Calculated properties

When the etch step *TiCl3 + HCl(g) → *TiCl3-Cl + H (on 1 Cl) (HCl splitting its H-Cl bond; once the site has reacted with 3 HCl) on bare anatase TiO2(001) (1.28 nm² cell) is calculated with r2SCAN+rVV10 (remark: the saddle covers only a later part of the step; the surface is metastable, as it has a lower form), the titanium-chlorine distance in the transition-state geometry, for the bond that forms is 2.70 Å, the Cl-H separation at the saddle point (bond broken in the reaction) is 1.35 Å and the minimum possible magnitude of the TS imaginary frequency is 60 1/cm.